Formula & Space group & Case & Functional & Result & expt. \\
\hline
Ti2Nb3CrN6 & P3m1 & - & GGA-PBEsol & unit-cell edge length a 3.019 Å; c-axis length 14.81 Å; D$_{calc}$ 7.250 g/cm3; average nearest-neighbor distance ⟨d$_{NN}$⟩ 2.118 Å & - \\
hexagonal B$_{2}$LuRu$_{3}$ & P6/mmm & biaxially strained by -1.5% in the (0001) plane & r²SCAN & unit-cell edge length a 5.364 Å; c-axis length 3.041 Å; D$_{calc}$ 10.95 g/cm3; average nearest-neighbor distance ⟨d$_{NN}$⟩ 2.315 Å; minimum first-shell coordination distance d$_{min}$ of Lu 3.041 Å; largest Lu–ligand distance in the first coordination shell 3.097 Å & unstrained B2LuRu3 (hexagonal CeCo3B2 type, P6/mmm): a = 5.439 Å \\
trigonal Ga$_{3}$PSb$_{2}$ & P3m1 & pressure: 1.5 GPa & GGA-PBE & unit-cell edge length a 4.177 Å; c-axis length 20.70 Å; D$_{calc}$ 5.134 g/cm3; average nearest-neighbor distance ⟨d$_{NN}$⟩ 2.523 Å; minimum first-shell coordination distance d$_{min}$ of Sb 2.601 Å; largest Sb–ligand distance in the first coordination shell 2.679 Å & - \\
W4Se5Te3 & P3m1 & -1.2% biaxial strain in the (0001) plane & PBE+D3(BJ) & unit-cell edge length a 3.320 Å; c-axis length 26.40 Å; D$_{calc}$ 9.971 g/cm3; average nearest-neighbor distance ⟨d$_{NN}$⟩ 2.580 Å; minimum first-shell coordination distance d$_{min}$ of Se 2.534 Å; largest Se–ligand distance in the first coordination shell 2.545 Å & - \\